First-principles data

1. CH3OH* → CH3* + OH* on Ru(0001) precovered with 5.9 O atoms/nm², slab cell with a surface area of 1.02 nm²: harmonic transition-state theory on rev-vdW-DF2 (remark: this method missed its lab check on clean surfaces' barriers) base-10 logarithm of the forward reaction rate constant in s⁻¹ at 200 °C -6.4, base-10 logarithm of the forward reaction rate constant in s⁻¹ at 300 °C -2.9, base-10 logarithm of the forward reaction rate constant in s⁻¹ at 400 °C -0.5, log₁₀(k_−1/s⁻¹), reverse step, per site with θ = 1 for each reacting adsorbate, T = 300 °C -3.6, common logarithm of the reaction probability per surface collision from the gas phase at 300 °C, layer blocking not included -11.1
2. reaction MoO2(acac)2* → MoO2(acac)* + acac* on Mo(110) precovered with 24.0 B per nm², 1.75 nm² cell, acac: acetylacetonate: harmonic transition-state theory on RPBE//rev-vdW-DF2 (remark: a ligand has nearly left the adsorbed molecule; the search may have missed a lower arrangement of the layer; the saddle is mainly another motion than the bond's breaking; may be too fast, as any rise to the separated fragments isn't counted) base-10 logarithm of the forward reaction rate constant in s⁻¹ at 200 °C -1.8, base-10 logarithm of the forward reaction rate constant in s⁻¹ at 300 °C 0.9, base-10 logarithm of the forward reaction rate constant in s⁻¹ at 400 °C 2.8
3. the reaction Ir(MeCp)* + O* → Ir* + cyclo[C(CH3)CH(O)CHCHCH]* on Ir(100): harmonic transition-state theory on rev-vdW-DF2 (remark: this method missed its lab check on barriers; the saddle is only one stage's, and another may be higher; DFT didn't follow the whole path) log10 of the forward rate constant in s⁻¹ at 200 °C, per site at unit coverages -14.1, log10 of the forward rate constant in s⁻¹ at 300 °C, per site at unit coverages -9.6, log10 of the forward rate constant in s⁻¹ at 400 °C, per site at unit coverages -6.5, log₁₀(k_−1/s⁻¹), reverse step, per site with θ = 1 for each reacting adsorbate, T = 300 °C -1.8
4. the reaction cyclo[CCHCH2CHCHCHCHCH]* → cyclo[CCCH2CHCHCHCHCH]* + H* on Rh(100): harmonic transition-state theory on optB88-vdW//rev-vdW-DF2 (remark: the same calculation in rev-vdW-DF2 missed its lab check on barriers) base-10 logarithm of the forward reaction rate constant in s⁻¹ at 200 °C 8.6, base-10 logarithm of the forward reaction rate constant in s⁻¹ at 300 °C 9.4, base-10 logarithm of the forward reaction rate constant in s⁻¹ at 400 °C 10.0, log₁₀(k_−1/s⁻¹), reverse step, per site with θ = 1 for each reacting adsorbate, T = 300 °C 7.3